hydroxylated bixbyite Y$_{2}$O$_{3}$(111) surface with 3.1 bridging OH/nm², band of the Mo-Cl stretch of Cl bonded to Mo (mixed with the skeletal bend at Mo bonded to Cl and three O; one mode per cell) at the reacting site after the step O-H* + MoO2Cl2 → O-MoO2Cl* + HCl, 1.9 nm² supercell
functional: r²SCAN+rVV10
remark: such values missed their lab check in r2SCAN+rVV10; the product may have lower forms
wave number (harmonic): 450 cm⁻¹
harmonic wavenumber after deuteration (H → D): 452 cm⁻¹

cubic BAs (space group F-43m), As on B's site next to interstitial H, charge +1, C3v symmetry, local vibrational mode: the highest of 2, mainly a stretch of As-H
functional: HSE06 at r²SCAN's lattice
remark: the cell may be too small
ω$_{harm}$ (64-site cell, 1 k-point): 2067 cm⁻¹

SiO$_{2}$(101) (α-cristobalite, 4.9 single silanols/nm²), band of the bend of OH bonded to Si (mixed with the Si-O stretch of OH bonded to Si; motion of the slab's own bonds; one mode per cell) at the reacting site before the step O-H* + GaMe3 → O-GaMe2* + CH4, 1.6 nm² supercell
functional: PBEsol
remark: such values missed their lab check in r2SCAN+rVV10
wave number (harmonic): 991 cm⁻¹

hydroxylated m-HfO$_{2}$($\bar{1}$11) with 2.3 terminal and 2.3 bridging OH groups per nm², band of the symmetric Si-Cl stretch of Cl bonded to Si (mixed with the Hf-O stretch of O bonded to three Hf and Si; skeletal bend at Si bonded to two Cl, two O and Si; the lower in wavenumber of 2 such; one mode per cell) at the reacting site after the step O-H* + Si2Cl6 → O-Si(SiCl3)Cl2* + HCl (SiCl3 = trichlorosilyl), 1.3 nm² supercell
functional: PBEsol
remark: such values missed their lab check in r2SCAN+rVV10; the product may have lower forms
wave number (harmonic): 403 cm⁻¹